Task: estimate the PET-MAD, by heating in classical dynamics result for CsTaWO$_6$ (Ima2, no. 46) (temperature: 1200).
Answer: temperature of its mean structure's first change of symmetry in dynamics under a universal potential 712 K